Simulation summary

| compound | functional | remark | result |
|---|---|---|---|
| amorphous silicon calcium boron oxynitride (Ca/(Si+Ca+B) = 0.18, B/(Si+Ca+B) = 0.16, N/(N+O) = 0.61) | r2SCAN with HSE06's shift | a learned potential made the glass | theoretical Tauc gap 4.86 eV; refractive index at 633 nm 1.802 |
| a-SiO2-B2O3 (molar ratio 75.8:24.2) | r2SCAN+rVV10 | a learned potential made the glass | density 2.114 g/cm³; Young's modulus 46.7 GPa; mean coordination of the cations 3.60; mean bond length 1.537 Å; formation energy -2.82 eV/atom |
| a-B2O3-SiO2-Al2O3 (molar ratio 60.3:27.6:12.1) | r2SCAN+rVV10 | a learned potential made the glass | density 2.024 g/cm³; Young's modulus 35.4 GPa; mean coordination of the cations 3.34; mean bond length 1.482 Å; formation energy -2.67 eV/atom |
| a-Se52As24Ge24 | a learned potential | - | density 4.272 g/cm³; number density 33.64 atoms/nm³; mean coordination 2.741 |
| a-Ge43Te31As26 | r2SCAN | a learned potential made the glass | static dielectric constant 28.4 |
| a-Al0.48Zr0.35La0.17O0.86N0.55 | r2SCAN with HSE06's shift | a learned potential made the glass | theoretical Tauc gap 3.68 eV; refractive index at 633 nm 2.175 |
| a-SiO2-Y2O3-P2O5-BaO (molar ratio 64.1:14.7:13.5:7.7) | r2SCAN+rVV10 | a learned potential made the glass | density 3.247 g/cm³; Young's modulus 67.5 GPa; mean coordination of the cations 4.78; mean bond length 1.931 Å; formation energy -3.09 eV/atom |
| amorphous Ge33Se56.3Te10.7 | HSE06 | a learned potential made the glass | theoretical gap without tail states 1.95 eV |
| a-SiO2-Ga2O3-SnO2-In2O3 (molar ratio 39.7:19.2:27.8:13.2) | r2SCAN+rVV10 | a learned potential made the glass | density 4.906 g/cm³; Young's modulus 89.9 GPa; mean coordination of the cations 4.79; mean bond length 1.921 Å; formation energy -2.18 eV/atom |
| a-Se63Ge37 | HSE06 | a learned potential made the glass | theoretical gap without tail states 2.16 eV |
| a-Ge45Se28S19Te8 | r2SCAN+rVV10 | a learned potential made the glass | density 4.349 g/cm³; Young's modulus 27.0 GPa; mean coordination 2.91; mean bond length 2.452 Å; formation energy -0.134 eV/atom |
| a-Si0.42Al0.23Mg0.23Sr0.12O0.7N0.55 | r2SCAN+rVV10 | a learned potential made the glass | density 3.172 g/cm³; Young's modulus 131 GPa; mean coordination of the cations 4.50; mean bond length 1.982 Å; formation energy -2.22 eV/atom |
| a-Al2O3-Sc2O3-HfO2 (molar ratio 55.1:31.8:13.1) | r2SCAN+rVV10 | a learned potential made the glass | density 3.984 g/cm³; Young's modulus 145 GPa; mean coordination of the cations 5.18; mean bond length 1.958 Å; formation energy -3.45 eV/atom |
| a-Si0.91Mg0.09ON0.61 | r2SCAN+rVV10 | a learned potential made the glass | density 2.635 g/cm³; Young's modulus 128 GPa; mean coordination of the cations 4.03; mean bond length 1.716 Å; formation energy -2.14 eV/atom |
| a-Ta2O5-TiO2 (molar ratio 43.9:56.1) | r2SCAN with HSE06's shift | a learned potential made the glass | theoretical Tauc gap 4.30 eV; refractive index at 633 nm 2.204 |
| amorphous La88Hf12 oxide | r2SCAN+rVV10 | a learned potential made the glass | density 6.600 g/cm³; Young's modulus 87.4 GPa; mean coordination of the cations 6.47; mean bond length 2.422 Å; formation energy -3.68 eV/atom |
| a-SiO2-MgO (molar ratio 53:47) | r2SCAN | a learned potential made the glass | formation energy -2.921 eV/atom |
| a-In2O3-SnO2-ZnO (29 mol% In2O3 and 24.5 mol% ZnO, balance SnO2) | r2SCAN+rVV10 | a learned potential made the glass | density 6.569 g/cm³; Young's modulus 111 GPa; mean coordination of the cations 5.52; mean bond length 2.104 Å; formation energy -1.74 eV/atom |
| a-Se67Si28Ge5 | r2SCAN with HSE06's shift | a learned potential made the glass | refractive index at 1550 nm 2.169 |
| a-N36Si64 (mass density 2.550 g cm⁻³) | r2SCAN with HSE06's shift | a learned potential made the glass; this method failed a lab check: refractive index | refractive index at 633 nm 3.166 |
| amorphous Sn15Ge14Te71 | r2SCAN | a learned potential made the glass | static dielectric constant 35.4 |
| a-Ta2O5-TiO2-TeO2 (molar ratio 19:8.3:72.6) | r2SCAN+rVV10 | a learned potential made the glass | density 5.992 g/cm³; Young's modulus 57.5 GPa; mean coordination of the cations 4.64; mean bond length 1.953 Å; formation energy -1.92 eV/atom |
| a-B53H26Si14O7 (mass density 2.177 g cm⁻³) | r2SCAN+rVV10 | a learned potential made the glass | Young's modulus 162 GPa; mean coordination 5.12; mean bond length 1.828 Å; formation energy -0.0992 eV/atom; pressure 4.4 GPa |
| amorphous Ge32As27Te27S14 | r2SCAN | a learned potential made the glass | static dielectric constant 19.0 |
| amorphous Zr55Si38Al7 oxide | r2SCAN with HSE06's shift | a learned potential made the glass | theoretical Tauc gap 5.49 eV; refractive index at 633 nm 1.888 |
| amorphous Zr69Si26Hf5 oxide | r2SCAN | a learned potential made the glass | static dielectric constant 16.2 |
| a-HfO2-Al2O3-ZrO2 (molar ratio 65.5:14.9:19.5) | r2SCAN with HSE06's shift | a learned potential made the glass | theoretical Tauc gap 5.46 eV; refractive index at 633 nm 2.049 |
| a-Ta2O5-SiO2-Al2O3 (molar ratio 42.7:38.7:18.5) | r2SCAN with HSE06's shift | a learned potential made the glass | theoretical Tauc gap 4.94 eV; refractive index at 633 nm 1.877 |
| a-Te56.6Sb18As13Se12.4 | a learned potential | - | density 5.664 g/cm³; number density 30.01 atoms/nm³; mean coordination 2.751 |
| a-HfO2-MgO (molar ratio 80:20) | r2SCAN with HSE06's shift | a learned potential made the glass | theoretical Tauc gap 5.60 eV; refractive index at 633 nm 2.049 |
| amorphous Sn40Zn36In24 oxide | r2SCAN+rVV10 | a learned potential made the glass | density 6.449 g/cm³; Young's modulus 113 GPa; mean coordination of the cations 5.35; mean bond length 2.075 Å; formation energy -1.71 eV/atom |
| a-In2O3-ZnO-Ga2O3-SnO2 (molar ratio 26.7:53.3:6.7:13.3) | r2SCAN with HSE06's shift | a learned potential made the glass | refractive index at 633 nm 2.090 |